First-principles data

gaseous Co(CO)2(NO)(OH2) / PBE0-D3(BJ) / Co-C bond distance, center to ligand 1.804 angstrom / Co-N bond distance, center to ligand 1.693 angstrom / Co-O bond distance, center to ligand 2.172 angstrom / intrinsic atomic orbital partial charge on the central cobalt 0.74 e / atoms-in-molecules (AIM) charge of the central Co atom 0.81 e
gas-phase reaction CoCp(CO)2 + C6H5OH → Co(OC6H5)(CO)2 + CpH, second reactant: a molecular model of a phenolic hydroxyl; surface modeled: an oxidised carbon mask, or a resist / ωB97X-D3(BJ) / length of the first reactant's cobalt–carbon bond undergoing reaction 2.06 angstrom / BO_Mayer(Co–C) of the reacting bond in reactant 1 2.08 / Co partial charge in the first reactant (Hirshfeld scheme) 0.00 e / internuclear distance of the reacting H–O bond in the second reactant 0.96 angstrom / Mayer bond order of the second reactant's reacting hydrogen–oxygen bond 0.96
gaseous Co(CO)2(NO)(PH3), name: dicarbonyl(nitrosyl)(phosphine)cobalt / ωB97X-D3(BJ) / centre-to-ligand Co–C distance 1.827 angstrom / Co–N interatomic distance 1.684 angstrom / Co–P interatomic distance 2.223 angstrom / bond angle ∠(C–Co–C) 102 deg / ∠C–Co–N 119 deg / ∠C–Co–P 101 deg
transition state of the gas-phase protolysis CoCp2 + HCl → CoCpCl + CpH, doublet path / ωB97X-D3(BJ) / Co-C distance (breaking bond) 2.05 angstrom / Mayer bond order (MBO) of the Co–C bond being broken 2.09 / H-Cl distance (breaking bond) 2.25 angstrom / Mayer bond order (MBO) of the H–Cl bond being broken 0.15 / length of the forming Co–Cl bond 3.55 angstrom / Mayer bond order of the forming Co-Cl bond 0.09